With RPBE-D3//r2SCAN+rVV10, we obtain for EtCOOH adsorbed on amorphous Si2N2O with 1.7 NH2, 3.4 OH and 3.4 NH per nm² (coverage 0.85 per nm², intact) (remark: not checked against measurements; one small patch, and a learned potential made the glass; the surface is metastable, as it has a lower form) an adsorption energy (negative if bound) of -0.87 eV.
Calculations on HfI4 adsorbed on a full inhibitor layer of butanethiol (bound by BuSH → C4H9S* + ½ H2; 6.1 per nm²) on Cu (111), bare (1.48 nm² cell) with rev-vdW-DF2//r2SCAN+rVV10 (remark: not checked against measurements) yield an energy change on adsorption of the intact molecule (negative if bound) of -0.38 eV.